Al6GaAuLa8O24 [P-1, #2] / r2SCANh / magnetic moment 0.00 μB per atom
NiW4S8 [P21/m] / r2SCAN meta-GGA / magnetic moment 0.00 μB per atom
HfPbO3 [R-3, #148] / r2SCAN meta-GGA / density 8.27 g/cm³ / energy above competing phases 56 meV/atom / cohesive energy 6.26 eV/atom
VTaC2 [I41/amd, #141] / r2SCAN meta-GGA / shear modulus 209 GPa / Young's modulus 507 GPa
W2NiPt3 [C2/m] / r2SCAN meta-GGA / shear modulus 112 GPa / Young's modulus 297 GPa
SrBa2SiO5(112) [I4/mcm, #140] / r2SCAN meta-GGA (remark: may be polar) / surface energy 1.43 J/m²
SiPSe [Pnna, #52] / HSE06+D3 / magnetic moment 0.00 μB per atom
CrNaF6 [R-3, #148] / r2SCAN+U / formation energy -2.55 eV per atom